DFT results

DFT-r2SCAN predicts that InSrF₅ (space group C2/c, No. 15) has a calculated band gap of 5.44 eV.
DFT-HSE06 gives KRa2Cr2F11 (space group I4/mmm) a highest Cr on-site moment magnitude within atom-centered spheres of 2.40 Bohr magnetons.
DFT-r2SCAN gives AuNiFe (space group Imm2, No. 44) an average Bader volume per Fe atom of 10.5 Å³, an average Bader volume per Ni atom of 11.6 Å³ and an average Bader volume per Au atom of 18.4 Å³.
r2SCAN shifted to the HSE06 gap gives YLuN₂ (space group R-3m, No. 166) a calculated absorption onset relative to the band gap of 0.60 eV, an absorption threshold for vertical transitions at α = 10 μm⁻¹ of 1.68 eV, a direct absorption coefficient at 589 nm of 19 per μm and a theoretical maximum power conversion efficiency of a 0.5 μm thick solar cell from direct absorption of 16.3 %.
r2SCAN+rVV10 predicts that TaPdF₆ (space group C2/m, No. 12) has a net magnetization of 0.00 Bohr magnetons per atom.
DFT-r2SCAN gives Cu₃Sc (space group R-3m, No. 166) a Sc 3d projected DOS at the Fermi level (states/eV per Sc atom) of 1.22 and a Cu 3d projected DOS at the Fermi level (states/eV per Cu atom) of 0.15.
r2SCAN+rVV10 gives OsTh₂I₂ (space group R-3m, No. 166) a number of 6d electrons per thorium atom in filled states of 2.6, a thorium 6d band centre (filled states only, Fermi level at zero) of -2.80 eV, a number of 5f electrons per thorium atom in filled states of 0.6, a thorium 5f band centre (filled states only, Fermi level at zero) of -2.14 eV, a number of 5d electrons per osmium atom in filled states of 7.1 and an osmium 5d band centre (filled states only, Fermi level at zero) of -2.31 eV.
DFT-r2SCAN gives CrZr₁₀Sb₄As (space group I422, No. 97) a calculated band gap of 0.00 eV.